Computed values

compound & space group & case & theory & remark & result \\
\hline
clean (111) facet of Cu & - & inhibitor layer of ethanol (bound by EtOH → C2H5O* + ½ H2), in-plane cell area 1.48 nm², areal density of 0.7 molecules/nm² & r2SCAN+rVV10 & - & surface work function 4.55 eV \\
clean (110) facet of W & - & MoOCl4 adsorbed on a full inhibitor layer of trimethoxy(propyl)silane (bound by Si(nPr)(OMe)3 → SiC5H13O2* + CH2O* + ½ H2; 2.0 per nm²), surface cell area 1.48 nm², p = 10 Pa & transition-state theory on rev-vdW-DF2//r2SCAN+rVV10 & not checked against measurements; each molecule is taken to wait as the bound ion; the adsorbed precursor is ionized, so this holds only at about one per cell; with estimated vibrations & lg θ$_{eq}$ for molecular adsorption at 400 °C, with no reactions considered 0.0 \\
Ir(111) with a terrace O coverage of 1.0 nm⁻² & - & etch step *Ir + *O → IrO(g) (the Ir is an adatom, and takes O from the terrace), 1.02 nm² surface cell & rev-vdW-DF2//r2SCAN+rVV10 & not checked against measurements; a higher saddle may lie on the way; its electronic state is in doubt & E$_{act}$ 0.56 eV; transition-state energy relative to the adsorbed products 0.63 eV \\
isolated Al adatom on clean Ta-terminated θ-TaN(0001) & - & - & transition-state theory on RPBE with rev-vdW-DF2's prefactor & the same calculation in r2SCAN+rVV10 missed its lab check on barriers; only a scale, as the barrier is under 3 kT & per-path rate constant for hopping in the lowest-barrier direction at 400 °C 1.8e+11 s⁻¹ \\
bare Ru(0001) & - & C atom (in C4H10AlO; bonded to 3 H and Al) of reacted AlMe2(OiPr) (split into C4H10AlO (on Ru) and CH3 (on Ru)), coverage 0.99 per nm² & RPBE ΔSCF on r2SCAN+rVV10 geometries & its lab check passed, but had no case like this; other products may be lower & binding energy of the C 1s photoemission line (zero at the Fermi level, calibrated using one measured line) 283.42 eV \\
CoSi$_2$ & Fm$\bar{3}$m, #225 & free-standing 0.31 nm thick (111) film, 3-atomic-layer slab, both surfaces Si-terminated, unrelaxed spacing of 0.77 Å to the subsurface Co layer, T = 300 K, transport along [1$\bar{2}$1] & r2SCAN meta-GGA & not checked against measurements & conductance per unit width in the ballistic limit (Fermi energy shifted by -0.2 eV) 4.98 G₀/nm; conductance per unit width in the ballistic limit (Fermi energy shifted by -0.1 eV) 4.66 G₀/nm; conductance per unit width in the ballistic limit (Fermi energy shifted by +0.1 eV) 4.09 G₀/nm; conductance per unit width in the ballistic limit (Fermi energy shifted by +0.2 eV) 3.85 G₀/nm \\
product complex of the gas-phase ligand exchange TiCpCl3 + AlH3 → TiHCpCl2 + AlH2Cl & - & spin multiplicity 1 & ωB97X-D3(BJ) & - & r(Al–Cl) for the bond made in the reaction 2.12 Å; bond order (Mayer) of the Al–Cl bond formed on going from reactants to products 1.11 \\
the gas-phase reaction Si(OMe)3(OPh) → Si(OMe)3 + OPh & - & - & a collision-limit estimate on r2SCAN-D4//PBE0-D3(BJ) & not checked against measurements & log10 of an upper bound on the high-pressure rate constant in s⁻¹ at 200 °C -26.0; log10 of an upper bound on the high-pressure rate constant in s⁻¹ at 300 °C -17.9; log10 of an upper bound on the high-pressure rate constant in s⁻¹ at 400 °C -12.3 \\
AlCl3 adsorbed on diamond(100)-(2×1), with one H on each dimer atom & - & coverage 0.99 per nm², intact & RPBE-D3//r2SCAN+rVV10 & not checked against measurements; counts from the monomer, though the vapour can be largely dimers & E$_{ads}$ (negative for stable adsorption) -0.43 eV \\
Si2N2O & Cmc21 & vacancy of N, net spin 0 μB at charge +1 and 1 μB at charge 0 & HSE06 + one-dimensional multiphonon theory & the same atoms are lower as another defect; from an extrapolated curve; other routes probably dominate; depends on where the coupling is taken; such values missed their lab check badly, and real capture can be far faster & direct nonradiative multiphonon electron capture cross section at T = 300 K, initial charge state +1 7.5e-22 cm²; direct nonradiative multiphonon electron capture cross section at T = 150 K, initial charge state +1 1.1e-22 cm²; direct nonradiative multiphonon electron capture cross section at T = 450 K, initial charge state +1 6.4e-21 cm²; electron trapping coefficient at 300 K via direct multiphonon emission, trap charge state +1 prior to capture 1.3e-14 cm³/s; E$_σ$ for electron capture near 300 K, initial charge state q = +1 0.12 eV \\
clean Si0.75Ge0.25(001)-2×1 & - & band of the antisymmetric Si-H stretch of SiH2 bonded to Si (one mode per cell) at the reacting site after the step Si2H6(g) → Si2H5* + H* (at the two atoms of one dimer (bare Si and bare Si)), 2.4 nm² cell & r2SCAN+rVV10 & the product may have lower forms & average length of the bonds undergoing the stretching vibration 1.485 Å; Cartesian spring constant between the bonded atoms along the internuclear axis 16.8 eV/Å² \\
fcc Cu(111) / D022 Al3V(112) junction & - & bottom-to-top order, 19:4 surface-cell match, maximum strain 2%, 23° twist between close-packed rows of successive crystals & r2SCAN meta-GGA & this method missed its lab check; an idealized interface & W$_{ad}$ (Al$_3$V on Cu) 2.62 J/m2 \\